Calculated properties

| crystal | symmetry | method | cell volume per atom [Å³ per atom] |
|---|---|---|---|
| trigonal AlBN2 | #156 | PET-MAD-S 1.6 (machine-learned potential) | 8.2 |
| orthorhombic SrNiCO4 | #37 | PBE+U | 15.1 |